Computed values

Compound  Space group  Functional  Mean Bader basin volume V_Bader of Sr [Å^3]  Mean Bader basin volume V_Bader of Pd [Å^3]  Mean Bader basin volume V_Bader of Ga [Å^3]
Sr2Pd3Ga  P63/mmc  r2SCAN  18.0  23.0  18.2